1. single Zn adatom at a close-packed step of W(110): transition-state theory on RPBE with r2SCAN+rVV10's prefactor (remark: the same calculation in r2SCAN+rVV10 missed its lab check on barriers) step-down hop rate per path at 25 °C 2.5e+07 s⁻¹, step-down hop rate per path at 100 °C 2.5e+08 s⁻¹, step-down hop rate per path at 250 °C 3.4e+09 s⁻¹, step-down hop rate per path at 400 °C 1.5e+10 s⁻¹
2. a single Sb adatom at a B step (with a triangular microfacet) of Hf(0001): transition-state theory on r2SCAN+rVV10 with PBEsol's prefactor (remark: this method missed its lab check on barriers; the program warned about an electronic state; the slab's magnetism may be an artefact) step-down hop rate per path at 25 °C 6.1 s⁻¹, step-down hop rate per path at 100 °C 1100 s⁻¹, step-down hop rate per path at 250 °C 420000 s⁻¹, step-down hop rate per path at 400 °C 1.1e+07 s⁻¹
3. isolated In adatom at the A-type step (square microfacet) of Re(0001): transition-state theory on RPBE with r2SCAN+rVV10's prefactor (remark: the same calculation in r2SCAN+rVV10 missed its lab check on barriers; only a scale, as the barrier is under 3 kT) step-down hop rate per path at 250 °C 9e+10 s⁻¹, step-down hop rate per path at 400 °C 1.5e+11 s⁻¹
4. a single Au adatom at an A step (with a square microfacet) of Rh(111): transition-state theory on RPBE with PBEsol's prefactor (remark: the same calculation in r2SCAN+rVV10 missed its lab check on barriers) step-down hop rate per path at 25 °C 1.8e+09 s⁻¹, step-down hop rate per path at 100 °C 6.6e+09 s⁻¹, step-down hop rate per path at 250 °C 2.9e+10 s⁻¹
5. isolated Co adatom at the A-type step (square microfacet) of Ir(111): transition-state theory on r2SCAN+rVV10 (remark: this method missed its lab check on barriers) step-down hop rate per path at 25 °C 1.5e+07 s⁻¹, step-down hop rate per path at 100 °C 1.6e+08 s⁻¹, step-down hop rate per path at 250 °C 2.6e+09 s⁻¹, step-down hop rate per path at 400 °C 1.2e+10 s⁻¹
6. single Al adatom at a close-packed step of Ta(110): transition-state theory on PBEsol (remark: the same calculation in r2SCAN+rVV10 missed its lab check on barriers) step-down hop rate per path at 25 °C 0.0021 s⁻¹, step-down hop rate per path at 100 °C 2.6 s⁻¹, step-down hop rate per path at 250 °C 8800 s⁻¹, step-down hop rate per path at 400 °C 800000 s⁻¹
7. single Co adatom at a close-packed step of Mo(110): transition-state theory on r2SCAN+rVV10 (remark: this method missed its lab check on barriers; the search for paths was incomplete; a saddle lies slightly off the traced path; functionals disagree on its spin; the slab's magnetism may be an artefact) step-down hop rate per path at 25 °C 0.014 s⁻¹, step-down hop rate per path at 100 °C 10 s⁻¹, step-down hop rate per path at 250 °C 20000 s⁻¹, step-down hop rate per path at 400 °C 1.3e+06 s⁻¹
8. isolated In adatom at the A-type step (square microfacet) of Pd(111): transition-state theory on RPBE with PBEsol's prefactor (remark: the same calculation in r2SCAN+rVV10 missed its lab check on barriers; the slab's magnetism may be an artefact) step-down hop rate per path at 25 °C 2.4e+07 s⁻¹, step-down hop rate per path at 100 °C 2.2e+08 s⁻¹, step-down hop rate per path at 250 °C 2.7e+09 s⁻¹, step-down hop rate per path at 400 °C 1.1e+10 s⁻¹
9. a single Pt adatom at a B step (with a triangular microfacet) of Ru(0001): transition-state theory on r2SCAN+rVV10 with PBEsol's prefactor (remark: this method missed its lab check on barriers; the program warned about an electronic state; the slab's magnetism may be an artefact) step-down hop rate per path at 25 °C 160000 s⁻¹, step-down hop rate per path at 100 °C 4e+06 s⁻¹, step-down hop rate per path at 250 °C 1.5e+08 s⁻¹, step-down hop rate per path at 400 °C 1.1e+09 s⁻¹
10. isolated Zr(ads) at step B (triangular microfacet) of Pt(111): transition-state theory on PBEsol (remark: the same calculation in r2SCAN+rVV10 missed its lab check on barriers; the adatom is metastable, as it's lower once it enters or rearranges the surface) step-down hop rate per path at 25 °C 310 s⁻¹, step-down hop rate per path at 100 °C 29000 s⁻¹, step-down hop rate per path at 250 °C 5.2e+06 s⁻¹, step-down hop rate per path at 400 °C 9.2e+07 s⁻¹
11. isolated W adatom at the A-type step (square microfacet) of Ag(111): transition-state theory on r2SCAN+rVV10 (remark: this method missed its lab check on barriers; the adatom is metastable, as it's lower once it enters or rearranges the surface) step-down hop rate per path at 25 °C 1300 s⁻¹, step-down hop rate per path at 100 °C 84000 s⁻¹, step-down hop rate per path at 250 °C 9.6e+06 s⁻¹, step-down hop rate per path at 400 °C 1.3e+08 s⁻¹
12. a single Mg adatom at a B step (with a triangular microfacet) of Zn(0001): transition-state theory on RPBE with r2SCAN+rVV10's prefactor (remark: the same calculation in r2SCAN+rVV10 missed its lab check on barriers; only a scale, as the barrier is under 3 kT) step-down hop rate per path at 25 °C 3.2e+11 s⁻¹, step-down hop rate per path at 100 °C 4.6e+11 s⁻¹, step-down hop rate per path at 250 °C 7.1e+11 s⁻¹, step-down hop rate per path at 400 °C 9e+11 s⁻¹
13. isolated Nb(ads) at step B (triangular microfacet) of Ti(0001): transition-state theory on RPBE with PBEsol's prefactor (remark: the same calculation in r2SCAN+rVV10 missed its lab check on barriers; the adatom is metastable, as it's lower once it enters or rearranges the surface) step-down hop rate per path at 25 °C 2.4e-12 s⁻¹, step-down hop rate per path at 100 °C 1.5e-07 s⁻¹, step-down hop rate per path at 250 °C 0.042 s⁻¹, step-down hop rate per path at 400 °C 44 s⁻¹
14. a single Bi adatom at an A step (with a square microfacet) of Cu(111): transition-state theory on RPBE with r2SCAN+rVV10's prefactor (remark: the same calculation in r2SCAN+rVV10 missed its lab check on barriers) step-down hop rate per path at 25 °C 710 s⁻¹, step-down hop rate per path at 100 °C 48000 s⁻¹, step-down hop rate per path at 250 °C 5.9e+06 s⁻¹, step-down hop rate per path at 400 °C 8.4e+07 s⁻¹